First-principles data

At the HLE17 level, a sheet of CuSO4 [P21/m] (3 layers) (remark: not the ground state) shows a magnetic moment per atom of 0.17 μ_B/atom.
At the hybrid DFT (HSE06) level, sigma-Ni2O7P2(010) (4.9 Å slab) (remark: not the ground state) shows a magnetic moment per atom of 0.36 μ_B/atom.
At the HISS level, a (100) film of Mg3Hf2TiN6 (about 13 Å thick (on the ordered crystal's own axes), with Mn for the outermost Mg) shows a magnetic moment per atom of 0.42 μ_B/atom.
At the DFT-PBEsol level, the (110) surface of Nb2MoCo [Fm-3m] (8.8 Å film) shows a magnetic moment per atom of 0.14 μ_B/atom.
At the r2SCAN+rVV10 level, CoGeLaN(100) [P4/nmm] (5.7 Å slab) shows a magnetic moment per atom of 0.36 μ_B/atom.
According to DFT-PBEsol, CoCu3Ni [R3m] has a magnetic moment per atom of 0.31 μ_B/atom.
According to r2SCAN+rVV10, MgMnBi2S4Br2 [C2/m] (remark: not the ground state) has a magnetic moment per atom of 0.50 μ_B/atom.
At the DFT (LDA) level, a slab cut parallel to the (010) plane of Al5Fe6Mn (parent-cubic {110} orientation, thickness of about 12 Å, with replacement of the outermost aluminum by gallium) shows a magnetic moment per atom of 0.56 μ_B/atom.
According to BEEF-vdW, CoNi2Ru4 [Fmm2] has a magnetic moment per atom of 0.14 μ_B/atom.
According to DFT (r2SCAN), ordered Mn3Ge0.5Sn0.5 [Pm-3] has a magnetic moment per atom of 2.82 μ_B/atom.
According to DFT (r2SCAN), Cd4GdLa3Pd8 [R-3m] has a magnetic moment per atom of 0.45 μ_B/atom.
According to rVV10, an isolated sheet of Pt3S3Se7V2 [Cm] (1 ML) has a magnetic moment per atom of 0.13 μ_B/atom.
At the PBEsol+U level, Cl5O2U2 [Cmmm] shows a magnetic moment per atom of 0.33 μ_B/atom.
At the DFT-PBEsol level, Co4Ni5(100) [I4/mmm] (3.7 Å slab) shows a magnetic moment per atom of 1.22 μ_B/atom.
According to hybrid DFT (HSE06), a slab cut parallel to the (001) plane of CoSe2 (thickness ~10 Å, S replacing the outermost Se atoms) has a magnetic moment per atom of 0.09 μ_B/atom.
According to DFT-PBEsol, Fe2MnNi3(101) [P4/mmm] (9.5 Å slab) has a magnetic moment per atom of 1.55 μ_B/atom.